formula & symmetry & method & compression modulus [GPa] \\
\hline
trigonal ScTiN & #156 & PET-OMAD-S (machine-learned potential) & 128 \\
orthorhombic Ti$_2$PtNiSi$_2$ & #31 & MACE-MPA-0 (machine-learned potential) & 175 \\